With HSE06 ΔSCF on r²SCAN+rVV10 geometries, we obtain for a C atom (in C6H16NSi; bonded to 3 H and Si; one of 2 alike) of the adsorbed product of the step O-H* + SiMe3(NEt2) → O-SiMe2(NEt2)* + CH4 on am-SiO₂ with a surface OH concentration of 4.1 per nm² (at a coverage of 0.69/nm²) (remark: not checked against measurements; one small patch, and a learned potential made the glass; the surface is metastable, as it has a lower form; the product may have lower forms) a core-level C 1s binding-energy shift (relative to C bonded to 3 H and Si in gaseous SiMe3(NEt2)) of 0.26 eV.
Calculations on a C atom (bonded to 2 H, N and C; one of 2 alike) of intact adsorbed HNEt2 on NiAl(110) (clean surface) (at a coverage of 1.08/nm²) with RPBE ΔSCF on r²SCAN+rVV10 geometries (remark: not checked against measurements; the hole is probably overscreened in this small cell) yield a core-level C 1s binding-energy shift (relative to C bonded to 2 H, N and C in gaseous HNEt2, after adding the adsorbate-free surface's work function) of -0.56 eV.
Calculations on a C atom (bonded to H and 2 C, and to 2 W of the surface; C-C 1.46 to 1.47 Å, C-surface W 2.43 to 2.45 Å; one of 2 alike) of intact adsorbed PhSH on adsorbate-free W(110) (at a coverage of 0.88/nm²) with PBEsol ΔSCF on r²SCAN+rVV10 geometries (remark: not checked against measurements; at best metastable, as a reacted form is lower) yield a core-level C 1s binding-energy shift (relative to C bonded to H and 2 C in gaseous PhSH, 1.39 and 1.40 Å from its heavy neighbours, after adding the adsorbate-free surface's work function) of -0.56 eV.
With PBEsol ΔSCF on r²SCAN+rVV10 geometries, we obtain for a C atom (bonded to 3 H and N; one of 6 alike) of intact adsorbed ZrCp(NMe2)3 on adsorbate-free Si(100) with buckled Si-Si dimers in a p(2×2) arrangement (at a coverage of 0.85/nm²) (remark: not checked against measurements; partly dissociated, with a bond stretched by over 18%) a ΔBE(C 1s) relative to C bound to 3 H and N in CpZr(NMe2)3 vapor of 0.38 eV.
Calculations on a C atom (bonded to 3 H and Si; C-Si 1.88 Å) of intact adsorbed SiMe2(NMe2)2 on pristine (0001) facet of α-phase Al₂O₃ (at a coverage of 0.73/nm²) with PBEsol ΔSCF on r²SCAN+rVV10 geometries (remark: not checked against measurements; at best metastable, as a reacted form is lower) yield a C 1s core-level binding energy minus that of C bonded to 3 H and one Si in SiMe2(NMe2)2(g) of 0.78 eV.
With PBEsol ΔSCF on r²SCAN+rVV10 geometries, we obtain for a C atom (in C5H7O2, which has no bond to the surface; bonded to H and 2 C) of reacted acetylacetone (enol) (split into C5H7O2 (with no bond to the surface) and H (on N)) on β-Si3N4(0001) with 6.0 NH2 and 6.0 NH per nm² (coverage 0.67 per nm²) (remark: not checked against measurements; other products may be lower) a C 1s binding energy shift relative to C bonded to H and 2 C in gas-phase acetylacetone of -2.47 eV.
With r²SCAN ΔSCF on HSE06 geometries, we obtain for a C atom (bonded to 4 Si at 1.88 to 1.90 Å; 6.4 Å into the 4H-SiC from the interface at the Si face (0001) of 4H-SiC) in a stack of SiO2 on the polar faces of 4H-SiC (model 4) (remark: atoms' shifts narrowly missed their lab check; one small model of the interface) a core-level shift (CLS) of C 1s from its mean binding energy at interior sites of the 4H-SiC of 0.00 eV.
With HSE06 ΔSCF on r²SCAN+rVV10 geometries, we obtain for a C atom (in C3H9Si; bonded to 3 H and Si; one of 3 alike) of the adsorbed product of the step O-H* + SiMe3(NMe2) → O-SiMe3* + HNMe2 on hydroxylated bixbyite In2O3(111), with 3.4 bridging OH per nm² (coverage 0.56 per nm²) (remark: not checked against measurements; the product may have lower forms) a C 1s BE shift referenced to C attached to 3 H and one Si in TMSDMA vapor of -1.18 eV.
With r²SCAN ΔSCF on r²SCAN+rVV10 geometries, we obtain for a C atom (in a molecule with no bond to the surface; bonded to 3 H and N; one of 3 alike) of intact adsorbed NMe3 on (111)-oriented TiN with O on every N site of the next growth layer and H attached to one of every three such O atoms (at a coverage of 1.08/nm²) (remark: not checked against measurements; an idealized termination; the hole is probably overscreened in this small cell; a charge-transfer final state, so the main line may lie higher) a core-level C 1s binding-energy shift (relative to C bonded to 3 H and N in gaseous NMe3, after adding the adsorbate-free surface's work function) of -0.10 eV and a final-state (screening) part of the C 1s shift (relative to C bonded to 3 H and N in gaseous NMe3, after adding the adsorbate-free surface's work function) of -1.64 eV.
Calculations on a C atom (in C10H14InO4; bonded to 3 H and C; one of 4 alike) of the adsorbed product of the step O-H* + In(acac)3 → O-In(acac)2* + Hacac on am-InGaZnO₄ with a surface OH concentration of 6.9 per nm² (at a coverage of 0.86/nm²) with HSE06 ΔSCF on r²SCAN+rVV10 geometries (remark: not checked against measurements; one small patch, and a learned potential made the glass; the surface is metastable, as it has a lower form; the product may have lower forms) yield a core-level C 1s binding-energy shift (relative to C bonded to 3 H and C in gaseous In(acac)3) of -0.54 eV.
With RPBE ΔSCF on r²SCAN+rVV10 geometries, we obtain for a C atom (in CH3In; bonded to 3 H and In) of reacted InMe3 (split into CH3In (on Al and Ru) and 2 × CH3 (on Al and Ru)) on RuAl(110) (clean surface) (at a coverage of 1.00/nm²) (remark: not checked against measurements; other products may be lower; a charge-transfer final state, so the main line may lie higher) a C 1s core-electron binding energy shift (ΔCEBE) from C attached to 3 H and one In in gaseous Me3In, with the substrate's pre-adsorption work function φ added of -0.93 eV.
Calculations on a C atom (bonded to 3 H and C) of intact adsorbed EtOH on bare monoclinic-phase HfO₂ (-111) substrate (at a coverage of 0.76/nm²) with r²SCAN ΔSCF on r²SCAN+rVV10 geometries (remark: not checked against measurements) yield a core-level C 1s binding-energy shift (relative to C bonded to 3 H and C in gaseous EtOH) of -0.27 eV, an initial-state part of the C 1s shift (relative to C bonded to 3 H and C in gaseous EtOH) of 0.94 eV and a final-state (screening) part of the C 1s shift (relative to C bonded to 3 H and C in gaseous EtOH) of -1.21 eV.
Calculations on a C atom (in CH3Ga; bonded to 3 H and Ga) of reacted GaMe3 (split into CH3Ga (on Ir) and 2 × CH3 (on Ir)) on adsorbate-free Ir(111) (at a coverage of 0.98/nm²) with RPBE ΔSCF on r²SCAN+rVV10 geometries (remark: not checked against measurements; other products may be lower) yield a work-function-corrected C 1s BE shift (adsorbate-free surface Φ added) relative to C coordinated to 3 H and one Ga in trimethylgallium (TMG) vapor of -0.57 eV.
Calculations on a C atom (bonded to 3 H and Si; one of 3 alike) of intact adsorbed SiHMe3 on (0001) face of ruthenium with 25% of its hcp hollows filled by oxygen in a 2×2 superstructure (at a coverage of 0.99/nm²) with PBEsol ΔSCF on r²SCAN+rVV10 geometries (remark: not checked against measurements; at best metastable, as a reacted form is lower) yield a core-level C 1s binding-energy shift (relative to C bonded to 3 H and Si in gaseous SiHMe3, after adding the adsorbate-free surface's work function) of -0.59 eV.
With r²SCAN ΔSCF on r²SCAN+rVV10 geometries, we obtain for a C atom (in C4F5; bonded to F and 2 C) of reacted hexafluorobutadiene (split into C4F5 (on Co and Si) and F (on Si)) on bare CoSi₂(111) slab whose topmost trilayer is Si–Co–Si (at a coverage of 0.91/nm²) (remark: not checked against measurements; other products may be lower) a core-level C 1s binding-energy shift (relative to C bonded to 2 C and F in gaseous C4F6, after adding the adsorbate-free surface's work function) of -3.77 eV, an initial-state part of the C 1s shift (relative to C bonded to 2 C and F in gaseous C4F6, after adding the adsorbate-free surface's work function) of -0.51 eV and a final-state (screening) part of the C 1s shift (relative to C bonded to 2 C and F in gaseous C4F6, after adding the adsorbate-free surface's work function) of -3.26 eV.
Calculations on a C atom (in C6H6N; bonded to H and 2 C, and to Cu of the surface) of the adsorbed product of the step aniline → NHPh* + H* (aniline dissociates at a bond to H) on adsorbate-free Cu(111) (at a coverage of 1.14/nm²) with PBEsol ΔSCF on r²SCAN+rVV10 geometries (remark: not checked against measurements; the product may have lower forms) yield a ΔEB(C 1s) with Φ of the adsorbate-free surface added, referenced to the C site in gaseous PhNH2 bonded to H and 2 C at heavy-atom distances of 1.39 and 1.40 Å of -0.74 eV.